Calculated properties

Formula	Symmetry	Case	Method	Remark	Substitutional energy [eV]
Pt₂PdGe	Fmmm, #69	Ag on the Pt site (13-fold site), 1 in 16	HSE06	doubtful: it includes the strain energy of another functional's geometry	0.77
trirutile ZnTa₂O₆	-	C on the O site (site 1 of 2), 1 in 24	MACE-MPA-0+D3(BJ) (machine-learned potential)	-	7.14
beta-ZrSi	-	Al on the Si site, 1 in 12	PET-MAD-S 1.6 (machine-learned potential)	-	0.78
ZrV₂B₂	I4/mmm, #139	Nb on the vanadium site, 1 in 10	PBEsol	-	0.66
Ra₂YOsO₆	Fm3̄m, #225	Cs on the Ra site, 1 in 8	HSE06	not the ground state; doubtful: it includes the strain energy of another functional's geometry	4.24
KCNSe	P2₁/c, #14	Na on the K site, 1 in 8	r2SCAN	-	0.40
CrVO4-type InPO₄	-	Ge on the In site, 1 in 6	PET-OMat-S+D3(BJ) (machine-learned potential)	-	1.95
Ru₂B₃	P6₃/mmc, #194	Zr on the Ru site, 1 in 16	optB86b-vdW	doubtful: it includes the strain energy of another functional's geometry	0.97
Cs4Au3Ag	Pmm2	Cu substituting for Ag, 1 in 4	PET-OMAD-S+D3(BJ) (machine-learned potential)	-	0.52
SnSi3CGe3	Pm	P substituting for Ge (site 3 of 6), 1 in 12	r2SCAN+SOC	doubtful: it includes the strain energy of another functional's geometry	-0.11
PbGaBO₄	Pnma, #62	Si on the Ga site, 1 in 4	MACE-MPA-0 (machine-learned potential)	-	-1.50
Zr₂PdNi₃In₂	P4̄m2, #115	Ti on the Zr site, 1 in 8	HSE06	-	0.48
InGaPSb	Cm, #8	Pb on the In site (next to 1 P and 3 Sb), 1 in 9	LDA	doubtful: it includes the strain energy of another functional's geometry	1.21
CaYS₂	R3̄m, #166	Pb on the Ca site, 1 in 7	HSE06	-	4.17
ZnAl₂GeN₄	I4̄2m, #121	Ag on the Zn site, 1 in 5	LDA	doubtful: it includes the strain energy of another functional's geometry	3.67
Sr2Rh3Sn	R-3m	Ca substituting for Sr, 1 in 8	HSE06	-	-0.28
SrHf3As4	P63/mmc	Zr substituting for Hf (site 2 of 2), 1 in 18	MACE-MPA-0 (machine-learned potential)	-	-0.25
Pt₂Al₃	P3̄m1, #164	vanadium on the Al site (11-fold site), 1 in 27	HSE06	-	1.16
Ba₂SnBiO₆	Fm3̄m, #225	As on the Sn site, 1 in 4	r2SCAN+SOC	doubtful	1.09
ilmenite-type MgTiO₃	-	Be on the Mg site, 1 in 8	HSE06	-	1.24
Nb₂Si₃C₅	P3m1, #156	Ge on the C site (site 3 of 5), 1 in 20	rev-vdW-DF2	doubtful: it includes the strain energy of another functional's geometry	2.83
Na₂BeGeSe₄	I4̄, #82	Al on the Ge site, 1 in 4	r2SCAN	-	-0.51
LaLuSc₂O₆	Imm2, #44	Hf on the Sc site, 1 in 6	HSE06	doubtful: it includes the strain energy of another functional's geometry	2.15
PdF3	P321	Cu substituting for Pd (site 1 of 2), 1 in 9	PBEsol	-	-1.10